Computed values

formula  symmetry  functional  remark  mixing enthalpy with respect to I-4 GaB4P4Sb and I-4 GaB4As4Sb [meV atom⁻¹]
AsB4GaP3Sb  P1  HSE06 hybrid DFT  doubtful: it includes the strain energy of another functional's geometry  2.297